Simulation summary

formula	space group	system	theory	remark	result
Ti4VCN4	R3m, rhombohedral	+1% uniaxial strain along [0001], other dimensions held	MACE-MPA-0 (machine-learned potential)	-	energy relative to the unstrained cell 1.289 meV/atom; uniaxial stress, positive in tension 4.345 GPa
Sr3CuFe2O6	P4/mmm, tetragonal	+1.6% biaxial strain in the (001) plane, other dimensions held	PET-OMat-S (machine-learned potential)	-	energy relative to the unstrained cell 6.499 meV/atom; mean in-plane stress, positive in tension 4.518 GPa
CsCl-type CuZr	-	+1.6% uniaxial strain along [110], other dimensions held	EAM (force field)	-	energy relative to the unstrained cell 2.696 meV/atom; uniaxial stress, positive in tension 3.148 GPa
ordered Cd2P3I0.5Cl0.5	C2, monoclinic	-1.6% biaxial strain in the (010) plane	CHGNet 0.3.0 (machine-learned potential)	-	energy relative to the unstrained cell 0.953 meV/atom; mean in-plane stress, positive in tension -0.405 GPa
SiC	I-4m2, tetragonal	-1% biaxial strain in the (001) plane	Tersoff (force field)	-	energy relative to the unstrained cell 1.961 meV/atom; mean in-plane stress, positive in tension -2.957 GPa
Nb2SiC	P4/mmm, tetragonal	+1% biaxial strain in the (001) plane	MACE-MPA-0 (machine-learned potential)	-	energy relative to the unstrained cell 4.392 meV/atom; mean in-plane stress, positive in tension 4.905 GPa
Si2CN4	Aea2, orthorhombic	+2.4% biaxial strain in the (001) plane	PBEsol	doubtful	energy relative to the unstrained cell 18.47 meV/atom
wurtzite MgTe	P63mc	+0.8% uniaxial strain along [0001]	MACE-MPA-0 (machine-learned potential)	-	energy relative to the unstrained cell 0.352 meV/atom; uniaxial stress, positive in tension 0.411 GPa
CaHoPd2	Fm-3m, cubic	-1.5% biaxial strain in the (001) plane	PBE	not the ground state; doubtful: it includes the strain energy of another functional's geometry	energy relative to the unstrained cell 10.87 meV/atom
NiFe	P-6m2	+4.5% shear strain between [1-100] and [0001]	PET-OMat-S (machine-learned potential)	-	energy relative to the unstrained cell 4.609 meV/atom; shear stress 2.856 GPa
WS2	-	isolated sheet, -1% biaxial strain in its plane	PBE	-	energy relative to the unstrained cell 3.473 meV/atom; mean in-plane stress, positive in tension -1.837 N/m
ordered AlSe0.5S0.5	P3m1, trigonal	+1.6% biaxial strain in the (0001) plane	PBE+D3(BJ)	-	energy relative to the unstrained cell 4.288 meV/atom; mean in-plane stress, positive in tension 1.872 GPa
Sn2PtS3Se3	Cm, monoclinic	+2.4% biaxial strain in the (001) plane	rVV10	-	energy relative to the unstrained cell 9.786 meV/atom; mean in-plane stress, positive in tension 2.676 GPa
Au3AgIn	P3m1, trigonal	-2% biaxial strain in the (0001) plane	PET-OMat-S (machine-learned potential)	-	energy relative to the unstrained cell 5.559 meV/atom; mean in-plane stress, positive in tension -2.106 GPa
tetragonal perovskite SrRuO3	I4/mcm, tetragonal	-3% biaxial strain in the (001) plane	r2SCAN	doubtful	energy relative to the unstrained cell 23.48 meV/atom
TaWMo2N2	P21/m	-1.5% uniaxial strain along [100]	SevenNet-0 (machine-learned potential)	-	energy relative to the unstrained cell 1.373 meV/atom; uniaxial stress, positive in tension -2.423 GPa
PbSbAsO6	P312, trigonal	+2% biaxial strain in the (0001) plane, other dimensions held	PBE	-	energy relative to the unstrained cell 10.65 meV/atom; mean in-plane stress, positive in tension 6.119 GPa
BaSrTi2O6	P4/mmm	+1.6% uniaxial strain along [001], other dimensions held	PET-MAD-S 1.6 (machine-learned potential)	-	energy relative to the unstrained cell 2.839 meV/atom; uniaxial stress, positive in tension 4.586 GPa
Ag2CdTl	Pmm2, orthorhombic	-3% uniaxial strain along [100], other dimensions held	PET-MAD-S 1.6 (machine-learned potential)	-	energy relative to the unstrained cell 4.643 meV/atom; uniaxial stress, positive in tension -2.561 GPa
ordered LiTa0.5Nb0.5O3	R-3, rhombohedral	+2% uniaxial strain along [1-100], other dimensions held	SevenNet-0 (machine-learned potential)	-	energy relative to the unstrained cell 3.056 meV/atom; uniaxial stress, positive in tension 4.424 GPa
BiInO3	Pnma, orthorhombic	+3% biaxial strain in the (001) plane, other dimensions held	PBE+D3	-	energy relative to the unstrained cell 21.81 meV/atom; mean in-plane stress, positive in tension 7.491 GPa
ScAl3C3	P6_3/mmc, hexagonal	+1% uniaxial strain along [0001], other dimensions held	CHGNet 0.3.0 (machine-learned potential)	-	energy relative to the unstrained cell 0.691 meV/atom; uniaxial stress, positive in tension 2.121 GPa
ordered CdTe0.5Se0.5	Cm, monoclinic	-3% uniaxial strain along [010]	PET-MAD-S 1.6 (machine-learned potential)	-	energy relative to the unstrained cell 3.532 meV/atom; uniaxial stress, positive in tension -1.212 GPa
MnP-type NiGe	-	+2.25% shear strain between [001] and [010]	LDA	-	energy relative to the unstrained cell 1.906 meV/atom; shear stress 2.085 GPa